First-principles data

With r2SCAN+rVV10, we obtain for HgPt$_{2}$Te$_{2}$ in R$\bar{3}$m a spin polarization P of the electric current (P < 0 for minority spin) of 0.0 %, a r.m.s. velocity on the Fermi surface of 7.70 10⁵ m/s, a minimum directional plasma frequency of 4.75 eV, a resistivity × mean free path (ρλ) of 12.5 10⁻¹⁶ Ω m², a ρλ figure of merit along the optimum axis of 11.0 10⁻¹⁶ Ω m² and a resistivity × electron MFP, worst axis of 16.9 10⁻¹⁶ Ω m².

Calculations on covellite CuS in P63/mmc with r2SCAN+rVV10 yield a spin polarization P of the electric current (P < 0 for minority spin) of 0.0 %, a r.m.s. velocity on the Fermi surface of 5.28 10⁵ m/s, a minimum directional plasma frequency of 1.51 eV, a resistivity × mean free path (ρλ) of 21.7 10⁻¹⁶ Ω m², a ρλ figure of merit along the optimum axis of 15.5 10⁻¹⁶ Ω m² and a resistivity × electron MFP, worst axis of 108.4 10⁻¹⁶ Ω m².

With r2SCAN meta-GGA, we obtain for Zr$_{4}$AsSBr$_{4}$ in P$\bar{3}$m1 a spin polarization P of the electric current (P < 0 for minority spin) of 0.0 %, a minimum directional plasma frequency of 0.14 eV, a highest Drude plasma frequency along any direction of 4.89 eV, a resistivity × mean free path (ρλ) of 21.9 10⁻¹⁶ Ω m², a ρλ figure of merit along the optimum axis of 14.6 10⁻¹⁶ Ω m² and a r.m.s. velocity on the Fermi surface of 6.82 10⁵ m/s.

With r2SCAN meta-GGA, we obtain for Hf6SbTe in C2 a spin polarization P of the electric current (P < 0 for minority spin) of 0.0 %, a minimum directional plasma frequency of 1.68 eV, a highest Drude plasma frequency along any direction of 1.86 eV, a resistivity × mean free path (ρλ) of 37.1 10⁻¹⁶ Ω m², a ρλ figure of merit along the optimum axis of 32.2 10⁻¹⁶ Ω m² and a resistivity × electron MFP, worst axis of 41.5 10⁻¹⁶ Ω m².

Calculations on Mn3GeC in Pm-3m with r2SCAN meta-GGA yield a spin polarization P of the electric current (P < 0 for minority spin) of 0.0 %, a minimum directional plasma frequency of 2.77 eV, a highest Drude plasma frequency along any direction of 2.77 eV, a resistivity × mean free path (ρλ) of 17.1 10⁻¹⁶ Ω m², a ρλ figure of merit along the optimum axis of 17.1 10⁻¹⁶ Ω m² and a resistivity × electron MFP, worst axis of 17.1 10⁻¹⁶ Ω m².

With r2SCAN meta-GGA, we obtain for Pt$_{2}$MnAl in Fm$\bar{3}$m a spin polarization P of the electric current (P < 0 for minority spin) of 0.0 %, a minimum directional plasma frequency of 5.19 eV, a highest Drude plasma frequency along any direction of 5.19 eV, a resistivity × mean free path (ρλ) of 13.2 10⁻¹⁶ Ω m², a ρλ figure of merit along the optimum axis of 13.2 10⁻¹⁶ Ω m² and a resistivity × electron MFP, worst axis of 13.2 10⁻¹⁶ Ω m².

Calculations on Y$_{3}$Sc$_{2}$Si$_{3}$ in P6$_{3}$/mcm with r2SCAN meta-GGA yield a spin polarization P of the electric current (P < 0 for minority spin) of 0.0 %, a minimum directional plasma frequency of 1.82 eV, a highest Drude plasma frequency along any direction of 1.92 eV, a resistivity × mean free path (ρλ) of 35.6 10⁻¹⁶ Ω m², a ρλ figure of merit along the optimum axis of 29.3 10⁻¹⁶ Ω m² and a resistivity × electron MFP, worst axis of 39.8 10⁻¹⁶ Ω m².

Calculations on HfNi2Si2 in I4/mmm with r2SCAN meta-GGA yield a spin polarization P of the electric current (P < 0 for minority spin) of 0.0 %, a minimum directional plasma frequency of 4.80 eV, a highest Drude plasma frequency along any direction of 6.73 eV, a resistivity × mean free path (ρλ) of 9.7 10⁻¹⁶ Ω m², a ρλ figure of merit along the optimum axis of 7.2 10⁻¹⁶ Ω m² and a resistivity × electron MFP, worst axis of 11.8 10⁻¹⁶ Ω m².

With DFT (PBE), we obtain for V2Pd2Ga in I4/mmm a spin polarization P of the electric current (P < 0 for minority spin) of 0.0 %.

With r2SCAN+rVV10, we obtain for RbGa$_{7}$ in R$\bar{3}$m a spin polarization P of the electric current (P < 0 for minority spin) of 0.0 %, a r.m.s. velocity on the Fermi surface of 4.66 10⁵ m/s, a minimum directional plasma frequency of 0.81 eV, a resistivity × mean free path (ρλ) of 48.9 10⁻¹⁶ Ω m², a ρλ figure of merit along the optimum axis of 34.8 10⁻¹⁶ Ω m² and a resistivity × electron MFP, worst axis of 252.7 10⁻¹⁶ Ω m².

Calculations on Lu$_{3}$Sn$_{2}$Ge$_{3}$ in Cmcm with r2SCAN+rVV10 yield a spin polarization P of the electric current (P < 0 for minority spin) of 0.0 %, a r.m.s. velocity on the Fermi surface of 5.48 10⁵ m/s, a minimum directional plasma frequency of 1.70 eV, a resistivity × mean free path (ρλ) of 20.7 10⁻¹⁶ Ω m², a ρλ figure of merit along the optimum axis of 11.6 10⁻¹⁶ Ω m² and a resistivity × electron MFP, worst axis of 72.3 10⁻¹⁶ Ω m².

With r2SCAN meta-GGA, we obtain for TiNiP in Pnma a spin polarization P of the electric current (P < 0 for minority spin) of 0.0 %, a minimum directional plasma frequency of 1.87 eV, a highest Drude plasma frequency along any direction of 2.58 eV, a resistivity × mean free path (ρλ) of 20.5 10⁻¹⁶ Ω m², a ρλ figure of merit along the optimum axis of 15.0 10⁻¹⁶ Ω m² and a resistivity × electron MFP, worst axis of 27.7 10⁻¹⁶ Ω m².